Simulation summary

Task: estimate the rev-vdW-DF2 result for RuO on Ru(0001) with 13.8 preadsorbed Zn atoms per nm² (periodic surface cell of 1.02 square nanometres).
Answer: shortest bond from adsorbate Ru to surface Zn 2.56 Å, shortest bond from adsorbate Ru to surface Ru 2.59 Å, shortest bond from adsorbate O to surface Zn 2.01 Å and Ru-O bond length within the adsorbate 1.89 Å